Computed values

Calculations on Cd1 Li4 Pb1 Rh2 [R3m] with MACE-MPA-0 (machine-learned potential) (remark: without LO-TO splitting) yield a highest zone-center phonon frequency of 360 cm⁻¹. With GGA-PBE, we obtain for Ga2SbBr [R-3m] a density of states within about 0.2 eV of the Fermi level of 0.477 states/eV per atom and a mean Fermi velocity of 6.048 10⁵ m/s. Calculations on Ni3 Pt1 Si4 [P21] (+4.5% strain along [001], no Poisson relaxation) with GGA-PBE (remark: doubtful) yield an energy relative to the unstrained cell of 16.98 meV/atom. Calculations on S7 Se1 Sn2 V2 [P3m1] with LDA+U yield a largest spin moment on one atom of 1.499 μB. With Stillinger-Weber (force field), we obtain for S1 Se2 Zn3 [I-4m2] a shear modulus (Hill average) of 32.29 GPa, a Young's modulus (Hill average) of 84.91 GPa, an elastic constant C11 of 115.3 GPa, an elastic constant C12 of 49.51 GPa, an elastic constant C13 of 61.03 GPa and an elastic constant C33 of 113.6 GPa. With PET-OMat-S (machine-learned potential), we obtain for N2 Ta1 W1 [Pmm2] (biaxial ε∥ = +3%, (010) plane) a lowest optical phonon at the zone centre (negative if imaginary) of 119.8 cm⁻¹. With PET-OMAD-S (machine-learned potential), we obtain for C4 Hf3 Nb3 [P3m1] a volume of 14 Å³ per atom. With GGA-PBEsol, we obtain for CdMnZnS3 [Imm2] (remark: not the ground state) a hole mass (harmonic mean over directions) of 0.327 m_e and a largest spin moment on one atom of 4.236 μB.